Simulation summary

Task: estimate the EAM (force field) result for Ti2CoPd intermetallic (space group No. 123).
Answer: lowest optical phonon at the zone centre (negative if imaginary) 117.3 cm⁻¹

Q: What does PET-MAD-S 1.6 (machine-learned potential) give for Pt4Pd5Zn intermetallic (space group No. 47)?
A: The lowest optical phonon at the zone centre (negative if imaginary) is 24.44 cm⁻¹.

Task: estimate the PBEsol result for SrScP (space group P4/nmm).
Answer: lowest optical phonon at the zone centre (negative if imaginary) 73.48 cm⁻¹

Q: What does PBEsol give for SrScCuSSe2 (space group No. 63)?
A: The lowest optical phonon at the zone centre (negative if imaginary) is 71.87 cm⁻¹.

Task: estimate the PET-MAD-S 1.6 (machine-learned potential) result for Ca2Ir2Al3 intermetallic (space group No. 12).
Answer: lowest optical phonon at the zone centre (negative if imaginary) 82.93 cm⁻¹

Q: What does SevenNet-0 (machine-learned potential) give for In5GaP6 (space group C2)?
A: The lowest optical phonon at the zone centre (negative if imaginary) is 71.85 cm⁻¹.

Task: estimate the PBEsol result for Cu2SiO3 (space group No. 36) (remark: doubtful: it relaxed to a cell whose proportions differ from the given one's by over 8%).
Answer: lowest optical phonon at the zone centre (negative if imaginary) 63.09 cm⁻¹

Task: estimate the PBEsol result for Sr4CaS5 (space group I4/mmm).
Answer: lowest optical phonon at the zone centre (negative if imaginary) 53.72 cm⁻¹

Q: What does PET-OMat-S+D3(BJ) (machine-learned potential) give for AlB2PAs2 (space group No. 44)?
A: The lowest optical phonon at the zone centre (negative if imaginary) is 161.8 cm⁻¹.

Q: What does PET-OMAD-S+D3(BJ) (machine-learned potential) give for Rb5H3Cl2 (space group C2/m)?
A: The lowest optical phonon at the zone centre (negative if imaginary) is 36.70 cm⁻¹.

Q: What does PBEsol give for Ni3Cu2Al intermetallic (space group No. 164)?
A: The lowest optical phonon at the zone centre (negative if imaginary) is 112.0 cm⁻¹.

Task: estimate the PBEsol result for HfTiMoNi intermetallic (space group No. 99).
Answer: lowest optical phonon at the zone centre (negative if imaginary) 95.61 cm⁻¹

Task: estimate the PBEsol result for Pd2Sn4Sb (palladium tin antimonide) (space group No. 166).
Answer: lowest optical phonon at the zone centre (negative if imaginary) 38.37 cm⁻¹

Task: estimate the PBEsol result for ScHfNi intermetallic (space group No. 62).
Answer: lowest optical phonon at the zone centre (negative if imaginary) 68.58 cm⁻¹

Q: What does MACE-MPA-0 (machine-learned potential) give for YSO (space group No. 64)?
A: The lowest optical phonon at the zone centre (negative if imaginary) is 107.1 cm⁻¹.

Task: estimate the PBEsol result for Ti3WCo2 intermetallic (space group No. 123).
Answer: lowest optical phonon at the zone centre (negative if imaginary) 94.02 cm⁻¹

Task: estimate the SevenNet-0 (machine-learned potential) result for Ta2WMoP4 (tantalum tungsten molybdenum phosphide) (space group No. 187).
Answer: lowest optical phonon at the zone centre (negative if imaginary) 65.03 cm⁻¹

Task: estimate the PBEsol result for Ti4Ru intermetallic (space group No. 166).
Answer: lowest optical phonon at the zone centre (negative if imaginary) 163.0 cm⁻¹

Q: What does PBEsol give for HgZn3S3Se (space group No. 160)?
A: The lowest optical phonon at the zone centre (negative if imaginary) is 28.28 cm⁻¹.

Q: What does PBEsol give for Mg3TiNi4 intermetallic (space group No. 123)?
A: The lowest optical phonon at the zone centre (negative if imaginary) is 87.83 cm⁻¹.

Q: What does PBEsol give for NbCrGaC (niobium chromium gallium carbide) (space group No. 186)?
A: The lowest optical phonon at the zone centre (negative if imaginary) is 91.93 cm⁻¹.

Task: estimate the PBEsol result for ZnSi2O5 (space group Cmcm).
Answer: lowest optical phonon at the zone centre (negative if imaginary) 109.1 cm⁻¹

Task: estimate the PBEsol result for Cd6S5Te (space group No. 5).
Answer: lowest optical phonon at the zone centre (negative if imaginary) 42.89 cm⁻¹

Q: What does PBEsol give for WMoGe2Si2 (space group No. 123)?
A: The lowest optical phonon at the zone centre (negative if imaginary) is 135.8 cm⁻¹.

Q: What does PBEsol give for HfMoN (hafnium molybdenum nitride) (space group No. 129)?
A: The lowest optical phonon at the zone centre (negative if imaginary) is 122.9 cm⁻¹.

Task: estimate the SevenNet-0 (machine-learned potential) result for NaCrSe2 (sodium chromium selenide) (space group No. 160).
Answer: lowest optical phonon at the zone centre (negative if imaginary) 107.8 cm⁻¹

Q: What does PET-MAD-S 1.6 (machine-learned potential) give for Fr2TaOCl5 (space group No. 107)?
A: The lowest optical phonon at the zone centre (negative if imaginary) is 14.05 cm⁻¹.

Q: What does PET-MAD-S 1.6 (machine-learned potential) give for Rh3Pt7 (space group C2/m)?
A: The lowest optical phonon at the zone centre (negative if imaginary) is 67.20 cm⁻¹.

Q: What does EAM (force field) give for Fe6Co intermetallic (space group No. 139)?
A: The lowest optical phonon at the zone centre (negative if imaginary) is 123.9 cm⁻¹.

Task: estimate the PBEsol result for MgLaPt4Al2 intermetallic (space group No. 166).
Answer: lowest optical phonon at the zone centre (negative if imaginary) 63.13 cm⁻¹

Q: What does PET-OMat-S (machine-learned potential) give for Mg3PdAl3Ge2 (space group P-62m)?
A: The lowest optical phonon at the zone centre (negative if imaginary) is 113.6 cm⁻¹.

Q: What does PBEsol give for HfNi2Cu intermetallic (space group No. 139)?
A: The lowest optical phonon at the zone centre (negative if imaginary) is 136.4 cm⁻¹.